Simulation summary

Q: What does GGA-PBEsol give for Ti (Fm-3m)?
A: The DOS within ~0.2 eV of EF is 1.644 states/eV per atom, the average Fermi velocity is 3.566 10⁵ m/s, the Hill shear modulus is 37.45 GPa, the isotropic Young's modulus in the Voigt–Reuss–Hill (VRH) scheme is 101.3 GPa, the elastic stiffness constant C11 is 139.0 GPa and the elastic stiffness constant C12 is 101.7 GPa.
Experiment gives Ti (P63/mmc) a shear modulus of 43.8 GPa (293 K) and a Young's modulus of 105 GPa (293 K).